Simulation summary

1. FePd3O6 (space group Cmmm): r2SCAN+U energy of formation -0.9 eV/atom
2. YCu2Sn2 (space group C2/m): r2SCAN electrons per atom (filled shells, Y 4d) 2.1, band centre from the Fermi level (filled shells, Y 4d) -2.40 eV, electrons per atom (filled shells, Cu 3d) 9.7, band centre from the Fermi level (filled shells, Cu 3d) -3.54 eV, electrons per atom (filled shells, Sn 5s) 1.4, band centre from the Fermi level (filled shells, Sn 5s) -7.88 eV
3. C16H14O6Zn (space group P21): r2SCAN+rVV10 shear modulus 9.8 GPa, Young's modulus 25.2 GPa, Poisson ratio 0.29, density 1.84 g/cm³, hydrostatic bulk modulus 18.1 GPa, universal anisotropy index 4.8
4. Pt6GaAl (space group P4/mmm): r2SCAN electrons per atom (filled shells, Pt 5d) 8.9, band centre from the Fermi level (filled shells, Pt 5d) -3.53 eV, electrons per atom (filled shells, Ga 4s) 1.3, band centre from the Fermi level (filled shells, Ga 4s) -6.56 eV, electrons per atom (filled shells, Ga 4p) 2.1, band centre from the Fermi level (filled shells, Ga 4p) -4.91 eV
5. Ga$_{3}$Pt$_{4}$TiY$_{2}$ (space group P$\bar{4}$m2): r2SCAN field gradient Vzz (Y) 3.86 ×10²¹ V/m², field gradient's asymmetry (Y) 0.62, field gradient Vzz (Ti) 0.31 ×10²¹ V/m², field gradient's asymmetry (Ti) 0.00, quadrupole coupling size (Ti) 1.86 MHz, highest NQR line (Ti) 0.398 MHz
6. In$_{2}$KF$_{7}$ (space group Immm): HSE06 calculated band gap 6.2 eV
7. C$_{12}$H$_{34}$Gd$_{2}$N$_{2}$O$_{26}$P$_{4}$ (space group P$\bar{1}$): r2SCAN+rVV10 elastic constant (C44) 19.4 GPa, elastic constant (C55) 23.5 GPa, elastic constant (C66) 13.6 GPa, elastic constant (C14) 5.2 GPa, elastic constant (C15) -1.5 GPa, elastic constant (C16) -6.4 GPa
8. CuEuLaO$_{4}$ (space group I4mm): r2SCAN shifted to the HSE06 gap refractive index at 589 nm (across c) 2.60, refractive index at 589 nm (along c) 2.09
9. ZnPtZr$_{2}$ (space group P4/mmm): r2SCAN quadrupole coupling size (Zn) 5.90 MHz, highest NQR line (Zn) 1.77 MHz
10. Y2PtAl3 (space group P63/mmc): r2SCAN field gradient Vzz (Y) 2.15 ×10²¹ V/m², field gradient's asymmetry (Y) 0.00, field gradient Vzz (Al) 1.23 ×10²¹ V/m², field gradient's asymmetry (Al) 0.62, quadrupole coupling size (Al) 4.37 MHz, highest NQR line (Al) 1.23 MHz
11. HgGdRbTe$_{3}$ (space group Cmcm): r2SCAN+rVV10 sizes of spin moments (with spin-orbit coupling, Gd) 7.00 μB
12. Cs$_{6}$Br$_{5}$Cl (space group C2/m): HSE06 calculated least direct gap 5.61 eV, calculated band gap with spin-orbit coupling 5.44 eV, calculated least direct gap with spin-orbit coupling 5.44 eV
13. Al$_{3}$AgNi$_{2}$ (space group P4/mmm): r2SCAN resistivity times mean free path along worst axis 10.2 ×10⁻¹⁶ Ω m²
14. AmScO$_{3}$ (space group Pnma): r2SCAN energy above hull 10 meV/atom, cohesive energy 6.49 eV/atom, density 8.69 g/cm³, formation energy with spin-orbit coupling -3.559 eV/atom
15. Y$_{6}$GeC$_{2}$S$_{3}$ (space group C2/m): r2SCAN unscreened plasma energy of free electrons 1.79 eV, least unscreened plasma energy over polarisations 1.60 eV, lowest plasmon 16.59 eV, sunlight absorbed by an opaque piece 67 %, daylight through a 10 nm film 47 %, width of hyperbolic range 0.00 eV
16. GaZn$_{2}$SiAs$_{4}$ (space group I$\bar{4}$2m): r2SCAN permittivity at 633 nm (ε1) 5.8, permittivity at 633 nm (ε2) 1.7